Calculated properties

Task: estimate the r2SCAN meta-GGA result for Zn4B6O12S (I-43m).
Answer: maximum e33 over all directions 0.07 C/m2, effective d33 along the optimum direction 0.4 pC/N, highest piezoelectric d constant for shear deformation 0.7 pC/N, magnitude of the hydrostatic piezoelectric strain constant 0.0 pC/N, maximum longitudinal piezoelectric voltage coefficient g33* 5.8 mV m/N and maximum piezoelectric coupling k² for the thickness mode 0.0 %

Q: What does r2SCAN meta-GGA give for Hf2N2Se (P-3m1) (at 600 K)?
A: The 50% thermal conductivity accumulation frequency at 100 nm grain size is 106 cm⁻¹ and the 90% thermal conductivity accumulation frequency at 100 nm grain size is 201 cm⁻¹.

Task: estimate the r2SCAN+U result for BaCoSe2O6 (Pnma).
Answer: NN Se–O separation 1.69 Å, NN Co–O separation 2.08 Å and NN Ba–O separation 2.79 Å

Q: What does r2SCAN+rVV10 give for Ba2SiSe2S2 (P21/m)?
A: The theoretical direct gap Eg^dir is 3.26 eV.